crystal	symmetry	case	theory	remark	electron work function [eV]
Au₂GeBi₂	P-1	(010) facet, 18.0 Å film	vdW-DF3-opt1	-	4.32
MoRu₄Al₃	I4/mmm	(100) facet, 6.4 Å film	HSE06 hybrid DFT	-	4.81
LaIrAuGa₂	P4/nmm	(100) facet, 8.6 Å film	vdW-DF-C09	-	3.56
BaLa2Co	P-3m1	(10-10) surface, 10.5 Å film	DFT (PBEsol)	-	2.46
HfZr₄Zn	P4/mmm	(110) facet, 4.4 Å film	r2SCAN meta-GGA	-	4.01
MnSi₂	-	thin film exposing the (001) face, about 15 Å thick	PBEsol+SOC	-	4.60
Y₃RuNi₂	P4/mmm	(101) facet, 12.7 Å film	DFT (PBEsol)	-	3.33
Cu2Ru3O8	C2/m	(100) surface, 4.7 Å film	DFT-LDA	-	5.53
HfTaSi	-	thin film exposing the (001) face, about 7 Å thick (on the ordered crystal's own axes), with Zr for the outermost Hf	TM	-	3.10
NbIr2Cu	-	(100) film, about 8 Å thick ({110} on the underlying tetragonal axes)	HSE06 hybrid DFT	-	4.44
YAsSe	Pnma	(010) facet, 5.8 Å film	r2SCAN meta-GGA	-	4.69
PdAuAl₄	-	thin film exposing the (101) face, about 14 Å thick ({111} on the underlying cubic axes), with Ga for the outermost Al	optB86b-vdW	-	4.59
MoPt₄	I4/m	(100) facet, 6.2 Å film	r2SCAN meta-GGA	-	5.27
Sc2PBi	R-3m	(11-20) surface, 5.7 Å film	r2SCAN+SOC	-	4.08
WNi₂Cu	P4/mmm	(110) facet, 7.5 Å film	DFT (PBEsol)	-	4.76
ZrPt5Zn4	P4/mmm	(110) surface, 4.1 Å film	DFT (PBEsol)	-	4.55
TiCoP	Pnma	(010) facet, 5.3 Å film	DFT (PBEsol)	-	4.40
EuC₂	I4/mmm	(100) facet, 5.7 Å film	r2SCAN+SOC	-	3.21
TiNbWAl	P4mm	(110) facet, 4.6 Å film	DFT (PBEsol)	-	4.71
MoPt5	Cmmm	(010) surface, 11.8 Å film	DFT (PBEsol)	-	5.32
Ti₂VSi₂Ge	Cmmm	(100) facet, 10.6 Å film	r2SCAN+rVV10	-	4.12
CaPtSi	Pnma	(010) facet, 4.3 Å film	r2SCAN meta-GGA	doubtful	2.75
Zr₃AlN	-	thin film exposing the (110) face, about 10 Å thick, with In for the outermost Al	HISS	-	3.40
HfTiSi	P-62m	(10-10) facet, 6.0 Å film	DFT (PBEsol)	-	3.97
BaGa	I4/mmm	(100) facet, 3.7 Å film	DFT-LDA	-	3.04
Sc₂SbS	R3m	(11-20) facet, 9.3 Å film	r2SCAN+SOC	-	3.89
Sc₂RuZn₄	P4/nmm	(100) facet, 16.7 Å film	TM	-	4.10
Rh₅CoAl₄	P4/mmm	(110) facet, 4.2 Å film	vdW-DF	-	4.65
IrCoNiAl₃	Amm2	(010) facet, 8.2 Å film	DFT (PBEsol)	-	4.99
Pd5Ag7	C2/m	(100) surface, 19.3 Å film	r2SCAN meta-GGA	-	4.77
RhPdNiAl	F-43m	(110) facet, 4.2 Å film	r2SCAN meta-GGA	doubtful	4.70
ZrAuCu	P-6m2	(11-20) facet, 13.4 Å film	DFT-LDA	-	4.64